reduced-density amorphous InGaZnO4 (ρ = 4.75 g cm⁻³), In atom (bonded to 4 O; 3.32 Å from the defect) at interstitial H (charge -1; as a hydroxyl; nearest metals In at 2.5 Å, Zn at 2.6 Å, In at 2.8 Å, Zn at 2.8 Å and Zn at 2.8 Å) | HSE06 on r2SCAN geometries (remark: such values missed their lab check, which had only other elements; a learned potential made the glass; metals trap two of the electrons, and in HSE06 such forms are almost never as stable as charge +1; includes a lasting rearrangement of the glass) | ¹¹⁵In NMR quadrupolar coupling parameter C_Q 404 MHz